[optB88-vdW//rev-vdW-DF2] reaction MoCpN(CO)2* → MoCp(CO)2* + N* on Mo(110) (remark: the same calculation in rev-vdW-DF2 missed its lab check; the saddle has no imaginary mode on a rigid slab): activation energy from the adsorbed reactant = 0.90 eV
[rev-vdW-DF2] reaction Ru(chd)(CO)3* → Ru(chd)(CO)2* + CO* on Ru(0001) precovered with 7.5 NH per nm², 1.59 nm² cell, chd: 1,3-cyclohexadiene (remark: this method missed its lab check on clean surfaces' barriers; the top lies below the separated reactants or products): activation energy from the adsorbed reactant = -0.01 eV, apparent activation energy relative to the gas-phase reactant = -2.92 eV, ΔEa,app (covered − clean), with gas-phase reference states = 0.61 eV
[rev-vdW-DF2] dissociation of adsorbed cyclo[C(CH2)CHCHCHCH] into cyclo[C(CH)CHCHCHCH]* and H* on Ir(111) (remark: this method missed its lab check): activation energy from the adsorbed reactant = 1.10 eV, apparent activation energy relative to the gas-phase reactant = -2.64 eV
[rev-vdW-DF2] surface reaction HF(ads) → F(ads) + H(ads) on Rh(111) (remark: this method missed its lab check): activation energy from the adsorbed reactant = 0.57 eV, apparent activation energy relative to the gas-phase reactant = 0.38 eV